{"formula": "AsLiMg₂S₄Sc₂", "sg": "C2/m, #12", "case": "carriers: holes", "xc": "HSE06 without spin-orbit coupling, averaged at 300 K, over all directions", "direction-averaged hole mass m_h* from HSE06 without SOC [m₀]": 0.44}